First-principles data

the reaction Ru(tmm)(CO)3* → Ru(CH2C(CH)CH2)(CO)3* + H* on Ru(0001) precovered with 10.1 O per nm² (1.59 nm² cell, tmm: trimethylenemethane) was studied in r2SCAN+rVV10//rev-vdW-DF2 (remark: the same calculation in rev-vdW-DF2 missed its lab check on clean surfaces' barriers), where its activation energy from the adsorbed reactant equals 0.95 eV, its TS energy vs. gas-phase reactant equals -1.08 eV and its ΔEa,app (covered − clean), with gas-phase reference states equals 2.53 eV. Within r2SCAN+rVV10//rev-vdW-DF2, CO2* → CO* + O* on Mo(111) (remark: the same calculation in rev-vdW-DF2 missed its lab check) is found to have an activation energy from the adsorbed reactant of 0.54 eV and a TS energy vs. gas-phase reactant of -1.69 eV.